First-principles data

With rVV10, we obtain for Tl2Ga2Se3Te [R3m] (+2.4% biaxial strain in the (0001) plane, other dimensions held) (remark: without LO-TO splitting) a top optical phonon of 246 cm⁻¹.